Simulation summary

At the DFT (PBEsol) level, Si replacing C (site 1 of 2) in Ti2CN (P-1, no. 2) (1 in 6) shows a substitution energy of 3.96 eV.

According to hybrid DFT (HSE06), Pt substituting for Ni in MgNi2P2 (I4/mmm) (1 in 10) has a density of states N(E) averaged over approximately EF ± 0.4 eV of 0.297 states/eV per atom.